First-principles data

Calculations on tetragonal ordered Mg₀.₂Cd₀.₈O (space group I4̄) with HSE yield an atomic volume of 15.3 Å3/atom.

Calculations on orthorhombic TaNi₅ (space group Cmmm) (biaxial ε∥ = -1.5%, (001) plane) with GGA-PBEsol yield a lowest zone-centre optic mode frequency (negative when imaginary) of 150.9 cm⁻¹.

With PET-MAD-S 1.6+D3(BJ) (machine-learned potential), we obtain for rhombohedral Cu₂SnBr₆ (space group R3̄) (at 2 gigapascals) an atomic volume of 24.6 Å3/atom.

Calculations on Ga2AlBSb4 (space group P3m1) (+1% biaxial strain in the (0001) plane) with OFR2 yield a calculated band gap of 0.00 eV.

Calculations on triclinic ordered YAl₀.₇₅Ga₀.₂₅O₃ (space group P1̄) with GGA-PBEsol yield a direction-averaged optical dielectric constant of 4.238 and a directionally averaged long-wavelength refractive index of 2.059.

Calculations on tetragonal ordered Ti₀.₅Zr₀.₅TaGe (space group I4mm) with GGA-PBEsol yield a lowest zone-centre optic mode frequency (negative when imaginary) of 113.1 cm⁻¹.

With r²SCAN, we obtain for monoclinic Cu₂CdGeSeTe₃ (space group Cm) (biaxial ε∥ = -1.5%, (001) plane) (remark: without LO-TO splitting) a top zone-centre optical mode of 237 cm⁻¹.

Calculations on orthorhombic Cs₂SnP₂ (space group Ibam) with HSE yield a bulk modulus B of 18 GPa.

Calculations on tetragonal SrMgAg₅ (space group I4̄m2) with r2SCAN+D4 yield a calculated band gap of 0.00 eV.

Calculations on cubic V₂MoFe (space group Fm3̄m) with GGA-PBEsol (remark: without LO-TO splitting) yield a top zone-centre optical mode of 269 cm⁻¹.

Calculations on La2Y4SnSiC2 (space group I4/mmm) with WC yield an electronic density of states near the Fermi level (within about 0.4 eV) of 0.488 states/eV per atom.

With GGA-PBEsol, we obtain for tetragonal Si₇C (space group P4̄m2) an electronic density of states near the Fermi level (within about 0.2 eV) of 0.059 states/eV per atom.